Simulation summary

| Compound | Space group | System | Theory | Result |
|---|---|---|---|---|
| Bi8O8Te3S | P4/mmm | sheared by +3% between the [110] and [001] axes | PET-OMat-S (machine-learned potential) | total energy per atom referenced to zero strain 0.143 meV/atom; σ_shear 0.148 GPa |
| RuCo2GeSi2 | Amm2 | uniaxially strained by +2% along [001] | SevenNet-0 (machine-learned potential) | cell volume per atom 12 Å³ per atom |
| HfTiMoPd | P4mm | under biaxial strain of +3.6% in the (001) plane | r²SCAN | out-of-plane strain normal to (001) -2.595 % |
| AsSbSeTe2 | C2 | - | LDA | calculated bandgap 0.0 eV |